[transition-state theory on r2SCAN+rVV10] bare W(110), reaction Mo(NMe2)4 → Mo(NMe2)3* + NMe2* (Mo(NMe2)4 = tetrakis(dimethylamido)molybdenum), 1.13 nm² cell, gas at 10 Pa (remark: this method missed its lab check on sticking probabilities; a higher saddle may lie on the way; a lower, reacted state exists; other bonds change too): log10(k_−1/s⁻¹) for the reverse step at 250 °C = 3.6, log10 of the reaction probability per surface collision at 250 °C = 0.0
[r2SCAN ΔSCF on r2SCAN+rVV10 geometries] uncovered (111) face of rhodium, Si atom (in C4H13NSi2; bonded to N and C, and to 3 Rh of the surface) of reacted SiMe3(NHSiMe3) (split into C4H13NSi2 (on Rh) and 2 × CH3 (on Rh)), θ = 1.01 nm⁻² (remark: not checked against measurements; other products may be lower): core-level Si 2p3/2 binding-energy shift (relative to Si bonded to N and 3 C in gaseous SiMe3(NHSiMe3), after adding the adsorbate-free surface's work function) = -0.73 eV, initial-state part of the Si 2p3/2 shift (relative to Si bonded to N and 3 C in gaseous SiMe3(NHSiMe3), after adding the adsorbate-free surface's work function) = 2.24 eV, final-state (screening) part of the Si 2p3/2 shift (relative to Si bonded to N and 3 C in gaseous SiMe3(NHSiMe3), after adding the adsorbate-free surface's work function) = -2.97 eV
[r2SCAN-D4/SMD//B3LYP-D4] Si–O bond cleavage in Si(OSiH3)3-OH (SiO2 cluster model) by HO2⁻ in aqueous solution with the anion's O–O bond left intact, microsolvated by 3 extra waters, 1 mol/L etchant, associative route (remark: this method missed its lab check; the change with temperature is unreliable): decadic logarithm of the Eyring–Polanyi rate per bond in s⁻¹ at 80 °C with etchant at 1 mol dm⁻³ = 1.9
[dielectric-dependent r2SCAN hybrid on r2SCAN geometries] Si (Fd-3m), interstitial H at the Lomer edge dislocation, Burgers vector 1/2⟨110⟩, line along ⟨110⟩, glide plane (001), core structure: 5/7 ring, one defect per 15.4 Å of line (remark: the same calculation in r2SCAN missed its lab check; the crystal between the cell's cores is strongly sheared): defect–dislocation interaction energy at EF = Eg/2 above the VBM, attraction counted as positive, charge 0 at the core and +1 in bulk = 0.83 eV